Simulation summary

complex of one oxygen vacancy and 2 hydrogen atoms near the interface of HfO2 on GaN(0001), Ga-face (0001) GaN/a-HfO2 interface 1, 0.8 Å into the HfO2 by TASK (remark: one site in one model; the passivant doesn't stay bonded at the defect; includes a wider rearrangement of the stack; the same calculation in HSE06 missed its lab check) → E(+4/+2) − EV, with EV of GaN 0.66 eV
an O vacancy with added F near the interface of SiO2 on GaN(1-100), 0.7 Å into the amorphous SiO2 from interface 1 by HISS (remark: one site in one model; the same calculation in HSE06 missed its lab check) → E(+1/-1) − EV, with EV of GaN 3.96 eV
interface-adjacent H interstitial in the Al2SiO5/GaN(0001) heterostructure, defect 3.9 Å deep in GaN from interface 1, gallium face (0001) in contact with Al2SiO5, attached to 1 N when its charge is +1 and 3 Ga when it is -1 by DFT-r2SCAN (remark: one site in one model; its depth differs with its charge; the same calculation in HSE06 missed its lab check) → E(+1/-1) − EV, with EV of GaN 2.23 eV
interstitial hydrogen near the interfaces of Si3N4 with the two polar faces of GaN, interface 1: amorphous Si3N4 on the (0001) Ga-terminated face of GaN, site 5.0 Å into the Si3N4, bonded to 1 N at q = +1, to 1 Si at q = -1 by DFT-HSE06 (remark: one site in one model; its depth differs with its charge; this method missed its lab check) → E(+1/-1) − EV, with EV of GaN 3.05 eV, Ec − E(+1/-1), GaN 0.16 eV, (+1/-1) charge transition level above the VBM of amorphous Si3N4 2.66 eV, (+1/-1) charge transition level below the CBM of amorphous Si3N4 1.78 eV
Ga vacancy near the pseudomorphic Al0.25Ga0.75N/GaN(0001) interface, 1.0 Å into Al0.25Ga0.75N from interface 2, the N-polarity (000-1) surface of GaN adjoining Al0.25Ga0.75N, 4 N first neighbours by TASK (remark: one site in one model; a metastable level in HSE06; the defect moves or rebonds away from this site; not converged with the cell's size; the same calculation in HSE06 missed its lab check) → E(+3/+2) − EV, with EV of GaN 0.50 eV